Computed values

r2SCAN run on amorphous In-Zn mixed oxide with a molar In-to-Zn ratio of 2:1, O atom (bonded to 4 In; 3.42 Å from the defect) at interstitial H (charge -1; as a hydroxyl; nearest metals In at 2.4 Å, In at 2.7 Å, In at 2.7 Å, In at 2.8 Å and Zn at 2.8 Å) (remark: such values missed their lab check; a learned potential made the glass; the structure isn't a minimum in HSE06; it may ionize in a larger cell; metals trap two of the electrons, and in HSE06 such forms are almost never as stable as charge +1) finished: ¹⁷O quadrupole coupling constant (C_Q) = 3.19 MHz, electric field gradient asymmetry parameter = 0.33
rev-vdW-DF2 on r2SCAN+rVV10 geometries run on HfAl₂O₅ (amorphous), reaction Al-O + H2 → Al-H + H-O of one molecule with one Al-O bond, at a representative 1.79 Å Al–O bond, attacked Al coordinated by 4 O, leaving O by 2 Al and 2 Hf at 107°, 109° and 110° to the bond (remark: the same calculation in r2SCAN+rVV10 missed its lab check on reaction energies; a learned potential made the glass; other bonds change too; the search is unsure in glasses with a metal; the attacked bond doesn't fully break) finished: energy of the product minus that of the free molecule plus the empty glass = 1.92 eV
rev-vdW-DF2 run on amorphous SiO₂ with 4.1 OH/nm², band of the O-H stretch of hydrogen-bonded OH bonded to Hf and Si (one mode per cell) at the reacting site before the step O-H* + O-Hf(OH)3* → (O)2Hf(OH)2* + H2O (earlier: HfCl4 binds at O-H and loses Cl as HCl, then H2O replaces the grafted group's Cl with OH, releasing HCl (three times)), cell area 1.5 nm² (remark: one small patch, and a learned potential made the glass) finished: average length of the bonds undergoing the stretching vibration = 0.990 Å
HISS run on diamond cubic Si (space group Fd-3m), As on Si's site next to Sb on Si's site, net spin 1 μB at charge +1 and 0 μB at charge 0 (remark: it has rearranged away from the named sites; the pair isn't bound at some charges; one vibration describes it poorly; from an extrapolated curve; such barriers missed their lab check, and real ones can be far lower) finished: classical e⁻ capture barrier (CCD curve crossing, q_initial = +1) = 0.01 eV, ΔEb for hole capture, q = 0 (classical, from potential energy curves along the configuration coordinate) = 0.10 eV
HSE06 on r2SCAN geometries run on amorphous In-Ga-Zn oxide (In:Ga:Zn = 2:1:3), In atom (neighbours O at 2.15, 2.18, 2.20 and 2.21 Å; H at 1.74 Å; nearest metal Zn at 3.00 Å; 1.74 Å from the defect) at an O vacancy holding two H (charge 0; as two H on metals; the missing O was bonded to 4 In; nearest metals In at 2.2 Å, In at 2.3 Å, In at 2.4 Å, In at 2.8 Å and Zn at 3.0 Å) (remark: such values missed their lab check, which had only other elements; a learned potential made the glass) finished: ¹¹⁵In C_Q = -294 MHz, electric field gradient asymmetry parameter = 0.82
r2SCAN run on added carbon atom in amorphous Ru₈₀P₂₀, single cell, lowest-energy configuration, local environment Ru (1.94, 1.98, 2.05, 2.10, 2.15, 2.37 Å), no ZPE (remark: not checked against measurements; a learned potential made the glass) finished: solution energy at the most stable site per atom, relative to diamond = 0.70 eV
HSE06 ΔSCF on r2SCAN+rVV10 geometries run on bare GaN(10-10), surface Ga atom (bonded to 3 N, and to O of the adsorbate; level with the adsorbate-free surface's top heavy atom; Ga-N 1.91 to 1.94 Å, Ga-adsorbate O 2.08 Å) beside intact adsorbed CO2, coverage 1.01 per nm² (remark: its lab check passed, but had no case like this) finished: binding energy offset of the gallium 2p3/2 photoemission peak from the substrate's own peak = 1.22 eV
LDA on r2SCAN+rVV10 geometries run on shorted thin-film capacitor of wurtzite-structured Al₀.₆₇Sc₀.₃₃N(0001) with Ti-terminated TiN(111) as top and bottom electrodes, 8 cation planes thick, ordered alloy with zigzag chains of the rarer cation, rock-salt TiN strained to fit the film, single domain, with 1/3 F added for each outermost cation at its top interface, polarized away from the top interface (remark: the same calculation in HSE06 missed its lab check; the electrode is strained by up to 5.6%; an interface reacted; a band edge is near the Fermi level in r2SCAN+rVV10, so carriers may spill into the film) finished: Φn (P pointing away from the interface) = 0.07 eV, Schottky barrier for electrons ΦBn (P toward the contact) = 1.47 eV, Φp (P pointing away from the interface) = 2.69 eV, p-type Schottky barrier with polarisation pointing towards the interface = 1.29 eV
LC-ωPBE + transition-state theory with a kT/h prefactor run on a Ge dangling bond (backed by two Ge and one Si) near the interface of SiO2 on relaxed Si0.25Ge0.75(001), 0.5 Å into the Si0.25Ge0.75 from interface 2, total charge 0, reaction: Ge• + HF → Ge-F + H (remark: one path at one site in one model; the released atom ends up bonded, not free; not checked against measurements) finished: log10 of the ZPE-corrected forward rate constant in s⁻¹ at 125 °C = -4.2, log10 of the ZPE-corrected forward rate constant in s⁻¹ at 400 °C = 3.0, log10(k_reverse [s⁻¹]) at 125 °C, incl. ZPE = -9.0, log10(k_reverse [s⁻¹]) at 400 °C, incl. ZPE = 0.2
r2SCAN on r2SCAN+rVV10 geometries run on F-doped 2H-MoS₂ (P63/mmc, 6.25% of S sites substituted, 2.3×10²¹ cm⁻³), bulk layered, fixed cell of the undoped crystal (r2SCAN+rVV10), periodic neutral dopants, mirror-only m site, SOC excluded (remark: not checked against measurements; another form is close in energy, and other methods may prefer it) finished: calculated average majority-spin in-gap impurity band energy relative to the VBM = 0.21 eV, calculated offset from the valence band maximum to the bottom of the majority-spin in-gap dopant band = 0.08 eV, calculated in-gap IB maximum, E_max − Ev (majority spin) = 0.38 eV, occupancy of the majority-spin in-gap impurity band = 100 %, F site-projected character of the majority-spin impurity band (IB) within the bandgap = 6 %, projection of the spin-up (majority) in-gap impurity band onto the atoms adjacent to F = 75 %
RPBE on rescaled r2SCAN geometries run on HfB2 (space group P6/mmm), C trapped at a vacancy of Hf, C next to 3 B, host B displaced off the lattice sites, including the vacancy's formation, C taken from diamond, removed Hf referred to the pure element (remark: not checked against measurements) finished: solution energy without ZPE correction = 8.29 eV
HSE06 ΔSCF on r2SCAN+rVV10 geometries run on bare Si0.5Ge0.5(100), with buckled dimers (p(2×2)), C atom (bonded to 2 H, C and Zn; one of 2 alike) of intact adsorbed ZnEt2, coverage 0.82 per nm² (remark: not checked against measurements; one random arrangement of the alloy; at best metastable, as a reacted form is lower) finished: C 1s CLS relative to C bonded to 2 H, C and Zn in gas-phase DEZ = -1.64 eV
HSE06 on r2SCAN geometries run on amorphous In-Ga oxide (In:Ga = 1:1), O atom (bonded to 4 In; to 5 In without the defect; 3.68 Å from the defect) at an O vacancy holding one H (charge -1; as H on metal; the missing O was bonded to 3 In and 1 Ga; nearest metals Ga at 1.9 Å, In at 2.4 Å, In at 2.6 Å, In at 2.7 Å and In at 3.1 Å) (remark: such values missed their lab check; a learned potential made the glass; it may ionize in a larger cell; metals trap two of the electrons, and in HSE06 such forms are almost never as stable as charge +1; includes a lasting rearrangement of the glass) finished: ¹⁷O quadrupole coupling constant (C_Q) = 1.79 MHz
HSE06 run on hexagonal lanthana, Mn_{La}, charge +2, spin 1, about C3v symmetry, nucleus: Mn with 4 O at 1.68 to 1.73 Å, part of the defect and with the most spin (remark: transition-metal guests' couplings missed their lab check; the orbital term is left out, and may be large) finished: smallest-magnitude principal value of the ⁵⁵Mn hyperfine tensor = -3.63 MHz, intermediate-magnitude principal value of the ⁵⁵Mn hyperfine tensor = -144 MHz, largest-magnitude principal value of the ⁵⁵Mn hyperfine tensor = -144 MHz, core contribution to the isotropic hyperfine coupling A_iso(⁵⁵Mn) = -222 MHz
DD-PBE0 on HSE06 geometries run on baddeleyite-type hafnia, Y_{Hf}-C_{O} pair, charge 0, spin 1/2, on the O site with 3 Hf at a mean 2.08 Å, about C1 symmetry, nucleus: Hf with 7 O at 2.04 to 2.24 Å, 3.15 Å from the atom with the most spin finished: net spin within the atom's Voronoi cell = 0.010 electrons
HSE06 run on an O vacancy with added 2 H near the interface of SiO2 on Si(001) (model 2), 0.8 Å into the Si from interface 1 (remark: one site in one model) finished: total spin moment in charge state 0 = 0.00 μB